{"formula": "Hf4CoBi2", "sg": "C2/c", "case": "iridium incorporated on the cobalt sublattice, 1 in 4", "xc": "HSE06", "density of states within about 0.4 eV of the Fermi energy [states/eV per atom]": 0.480}
{"formula": "VPt3S8", "sg": "P-3m1", "case": "rhodium incorporated on the platinum sublattice (site 1 of 2), 1 in 9", "xc": "rVV10", "density of states within about 0.4 eV of the Fermi energy [states/eV per atom]": 0.385, "electron spin polarization in an energy window around E_F [%]": 51.12, "net spin magnetisation per cell [μB]": 3.409, "maximum site-projected spin moment [μB]": 1.239}
{"formula": "NbF4", "sg": "I4/mmm", "case": "sheet, 1 layer", "xc": "optPBE-vdW", "energy of cleavage [J m-2]": 0.44}
{"formula": "Ru2ZnO6", "sg": "P4_2/mnm", "case": "iridium incorporated on the ruthenium sublattice, 1 in 8", "xc": "HSE06", "remark": "doubtful: it includes the strain energy of another functional's geometry", "substitution energy [eV]": 0.51}